Computed values

Task: estimate the PBEsol, harmonic result for CdPRb (space group P-6m2, No. 187) (element: Rb).
Answer: lowest optical phonon at Γ (negative if imaginary) by PBEsol 69 cm⁻¹, highest phonon at Γ without the LO shift by PBEsol 273 cm⁻¹, lowest phonon among the waves that double the cell (negative if imaginary) by PBEsol 41 cm⁻¹, most imaginary phonon (negative, or 0 if there is none) by PBEsol 0 cm⁻¹, top of the phonon spectrum by PBEsol 324 cm⁻¹ and mean phonon frequency by PBEsol 128 cm⁻¹

Task: estimate the DFT-r2SCAN result for Ca7Gd2O10 (space group R-3m, No. 166).
Answer: magnetic moment 0.0 μB/atom

Q: What does DFT-r2SCAN give for BaRu2P2 (space group I4/mmm)?
A: The shear modulus is 52.3 GPa and the Young's modulus is 133 GPa.

Task: estimate the DFT-PBE result for Ta2TiV6 (space group P-3m1, No. 164).
Answer: bulk modulus 179 GPa

Q: What does DFT-HSE06 give for lithium tungstate (space group I4/mmm, No. 139)?
A: The magnetic moment is 0.0 μB/atom.

Task: estimate the r2SCAN+U+rVV10 result for CoMnO4Zn2 (space group Pm, No. 6) (remark: the magnetic order is undecided).
Answer: largest atomic moment 3.98 μB, magnetisation 0.24 T and lead of parallel spins over the best other order -89 meV per magnetic atom

Q: What does DFT-HSE06 give for PdTeBrCl (space group P-1)?
A: The calculated least direct gap is 1.72 eV.

Task: estimate the DFT-r2SCAN result for Fe7Pd (space group Im-3m, No. 229).
Answer: largest atomic moment 2.98 μB, magnetisation 2.35 T, size of the spin polarisation at Fermi level 25 % and lead of parallel spins over the best other order 200 meV per magnetic atom

Q: What does HSEsol give for NaMgBi (space group P4/nmm)?
A: The calculated least direct gap is 0.74 eV, the density is 5.01 g/cm³ and the energy above competing phases is -96 meV/atom.

Q: What does DFT-r2SCAN give for tetragonal calcium metasilicate perovskite (space group I4/mcm, No. 140)?
A: The magnetic moment is 0.0 μB/atom.

Task: estimate the HSEsol result for AgBr2 (space group C2/c).
Answer: volume 28 Å³/atom

Task: estimate the DFT-HSE06 result for half-Heusler FeSbTa.
Answer: calculated least direct gap 2.44 eV